First-principles data

At the r²SCAN+rVV10 level, one Sc atom on free-standing monolayer h-BN with a divacancy (where it lands, in a periodic sheet of 70 atoms) shows a top filled electronic level, measured from the vacuum level on the side where the atom sits of -3.07 eV and a lowest unoccupied eigenvalue aligned to the electrostatic vacuum potential on the atom's side of -1.97 eV.